First-principles data

Calculations on a neutral Te vacancy ($\mathrm{V_{Te}}$) (next to 2 Lu and 4 Te) in a sheet of LuLaTe$_6$ (simulation box of 32 atoms) with DFT-PBE yield a height between the outermost atoms of 9.375 Å, a mean outward shift of the defect site's first shell of neighbours of 0.028 Å and a largest shift of a host atom of 0.148 Å.
With r2SCAN+rVV10, we obtain for a sheet of SnO (Pmn21) (2 layers) (remark: doubtful) a height between the outermost atoms of 8.435 Å.
With DFT-PBEsol, we obtain for a neutral Se vacancy ($\mathrm{V_{Se}}$) in a sheet of ordered AlSe$_{0.5}$S$_{0.5}$ (simulation box of 36 atoms) a height between the outermost atoms of 5.122 Å, a mean outward shift of the defect site's first shell of neighbours of -0.282 Å and a largest shift of a host atom of 0.349 Å.
With DFT (LDA), we obtain for a neutral Se vacancy ($\mathrm{V_{Se}}$) (site 2 of 6) in a sheet of Bi$_3$SbSe$_6$ (simulation box of 20 atoms) a height between the outermost atoms of 6.852 Å, a mean outward shift of the defect site's first shell of neighbours of -0.055 Å and a largest shift of a host atom of 0.158 Å.
Calculations on a neutral As vacancy ($\mathrm{V_{As}}$) in a sheet of boron arsenide (BAs) (simulation box of 32 atoms) with DFT-r2SCAN yield a height between the outermost atoms of 0.029 Å, a mean outward shift of the defect site's first shell of neighbours of -0.311 Å and a largest shift of a host atom of 0.677 Å.
With DFT-PBEsol, we obtain for a neutral Pt vacancy ($\mathrm{V_{Pt}}$) in a sheet of SnPtSe$_4$ (with -2% equibiaxial in-plane strain applied to a 36-atom cell) a height between the outermost atoms of 3.140 Å, a mean outward shift of the defect site's first shell of neighbours of 0.053 Å and a largest shift of a host atom of 0.340 Å.
Calculations on substitutional I on the S site ($\mathrm{I_{S}}$) (next to 1 Pt and 2 Zr) in a sheet of ZrPtS$_2$Se$_2$ (12.5% I doping) with DFT-r2SCAN yield a height between the outermost atoms of 4.128 Å, a mean distance from the doped site to its 3 nearest neighbours of 3.145 Å and a change in area per atom of -0.351 %.
With DFT-PBEsol, we obtain for a neutral Nb vacancy in a sheet of NbSe2 (36-atom cell) a height between the outermost atoms of 3.346 Å, a mean outward shift of the defect site's first shell of neighbours of -0.076 Å and a largest shift of a host atom of 0.083 Å.